Computed values

At the r²SCANh level, Mg15GeSe8S8 in Fmm2 shows a magnetic moment of 0.00 Bohr magnetons per atom.
At the HSE level, Ba2Ti3Nb4O18 in P21/c shows a theoretical E_g^dir of 4.48 eV, a theoretical band gap with SOC of 4.39 eV, a theoretical density of 5.22 g cm⁻³ and an energy above the convex hull of competing phases of 4 meV/atom.